DFT results

ZrTaSi (space group P4/nmm), (100) surface, 5.7 Å film
functional: vdW-DF3-opt2
work function: 4.24 eV

(100) orthorhombic Ta$_2$Al$_3$ surface (space group Fdd2, #43), 6.8 Å thick film
functional: HSE06 hybrid DFT
work function: 4.17 eV

Ru5Ir6Co (space group Immm), (001) surface, 5.7 Å film
functional: GGA-PBEsol
work function: 5.29 eV

Mg3LaY2Ir3 (space group Amm2), (010) surface, 6.3 Å film
functional: vdW-DF-C09
work function: 2.61 eV

(10$\bar{1}$1) rhombohedral Pd$_7$Ag$_6$ surface (space group R$\bar{3}$m, #166), 13.3 Å thick film
functional: GGA-PBEsol
work function: 4.67 eV

(100) orthorhombic ScNiSn surface (space group Pnma, #62), 13.2 Å thick film
functional: HSE12
work function: 4.35 eV

(010) monoclinic SnSi$_8$C surface (space group Cm, #8), 5.6 Å thick film
functional: GGA-PBEsol
work function: 4.72 eV

CoPd2Ni (space group R3m), (11-20) surface, 5.3 Å film
functional: DFT-LDA
work function: 4.79 eV

(100) tetragonal BaCoRhGe$_2$ surface (space group I$\bar{4}$m2, #119), 8.1 Å thick film
functional: r2SCAN meta-GGA
work function: 3.48 eV

orthorhombic WOF$_3$ (space group Cmcm, #63), 2D slab, 2 layers thick
functional: MS-PBEl
work function: 5.45 eV

(001) monoclinic Co$_2$SnGe surface (space group P2$_1$/c, #14), 5.4 Å thick film
functional: GGA-PBEsol
work function: 4.52 eV

(100) tetragonal CuHfP$_2$ surface (space group P4/nmm, #129), 10.6 Å thick film
functional: GGA-PBEsol
work function: 4.73 eV

(10$\bar{1}$0) hexagonal Mg$_3$Y$_3$IrZn$_2$ surface (space group P$\bar{6}$2m, #189), 18.5 Å thick film
functional: GGA-PBEsol
work function: 3.09 eV

(010) orthorhombic YWB$_4$ surface (space group Pbam, #55), 17.4 Å thick film
functional: r2SCAN+D3(BJ)
work function: 4.34 eV

(100) tetragonal CaMgIn surface (space group P4/nmm, #129), 8.9 Å thick film
functional: BEEF-vdW
work function: 3.48 eV

Sc2RhGa3 (space group P63/mmc), (10-10) surface, 4.5 Å film
functional: GGA-PBEsol
work function: 3.43 eV

(100) tetragonal Rb$_3$O$_4$F surface (space group I4/mmm, #139), 8.1 Å thick film
functional: r2SCAN meta-GGA
work function: 3.73 eV

(11$\bar{2}$0) trigonal BaYZn$_2$Ge$_2$ surface (space group P$\bar{3}$m1, #164), 8.5 Å thick film
functional: optPBE-vdW
work function: 3.50 eV

AuSn3Sb (space group P21/c), (001) surface, 17.8 Å film
functional: r2SCAN+rVV10
work function: 4.26 eV

(0001) hexagonal Ta$_3$Te$_4$ surface (space group P6$_3$/m, #176), 8.9 Å thick film
functional: HISS
work function: 4.42 eV

VMo$_2$, (010)-oriented film, approximately 11 Å thick, {110} in cubic notation, with niobium replacing the outermost vanadium
functional: HSE06 hybrid DFT
work function: 4.68 eV

(100) tetragonal BaSc$_2$As$_2$ surface (space group I4/mmm, #139), 6.6 Å thick film
functional: vdW-DF3-opt1
work function: 3.55 eV

(11$\bar{2}$0) trigonal Ru$_2$Co$_3$Ni surface (space group P3m1, #156), 3.9 Å thick film
functional: HSEsol
remark: doubtful
work function: 4.31 eV

(110) tetragonal Rh$_4$CoNi$_4$ surface (space group I4/mmm, #139), 10.8 Å thick film
functional: TM
work function: 5.04 eV

(10$\bar{1}$0) hexagonal La$_2$Rh$_3$Ge surface (space group P6$_3$/mmc, #194), 14.6 Å thick film
functional: HSE06 hybrid DFT
work function: 2.87 eV

LaUAs2 (space group P4/mmm), (110) surface, 11.8 Å film
functional: MGGAC
work function: 3.60 eV

(11$\bar{2}$0) trigonal HfTi$_2$C$_2$N surface (space group P3m1, #156), 9.3 Å thick film
functional: HSE03+SOC
work function: 3.45 eV

(110) cubic CoGaGe surface (space group F$\bar{4}$3m, #216), 9.8 Å thick film
functional: HSE06 hybrid DFT
work function: 4.72 eV

(11$\bar{2}$0) trigonal PdCo$_2$NiGe$_2$ surface (space group P3m1, #156), 8.0 Å thick film
functional: optB86b-vdW
work function: 4.94 eV

(10$\bar{1}$0) trigonal Pd$_7$Cu$_4$Ga surface (space group P$\bar{3}$m1, #164), 7.3 Å thick film
functional: GAM
work function: 4.70 eV

rhombohedral ScCl (space group R$\bar{3}$m, #166), 2D slab, 3 layers thick
functional: rVV10
work function: 4.71 eV

(110) orthorhombic Sc$_2$NiIn$_2$Sn$_4$ surface (space group Cmmm, #65), 12.4 Å thick film
functional: DFT-LDA
work function: 4.25 eV